Al$_3$P$_2$N (space group No. 119)
functional: DFT-LDA
bulk modulus K: 111 GPa